monoclinic Ga2O3, complex formed by substitutional Cl on the O site and substitutional Fe on the Ga site, charge +1, spin 5/2, on the O site with 3 Ga at a mean 1.91 Å and the Ga site with 6 O at a mean 2.00 Å, about C1 symmetry, nucleus: O with 2 Ga at 1.84 to 1.95 Å and 1 Fe at 1.95 Å, 1.95 Å from the atom with the most spin by r2SCAN on HSE06 geometries -> CQ(¹⁷O) 4.24 MHz, spin-up minus spin-down electron count in the atom's Voronoi cell 0.168 electrons